[transition-state theory on r2SCAN+rVV10] adsorbed Mo monomer on Al(111) stretched biaxially by 1.5% (remark: not checked against measurements; a lower route may have been missed; functionals disagree on its spin; the prefactor is assumed, and may be tenfold off): rate per path of exchange with a surface atom (25 °C) = 3.9e+08 s⁻¹, rate per path of exchange with a surface atom (100 °C) = 2.4e+09 s⁻¹, rate per path of exchange with a surface atom (250 °C) = 1.9e+10 s⁻¹, rate per path of exchange with a surface atom (400 °C) = 6.2e+10 s⁻¹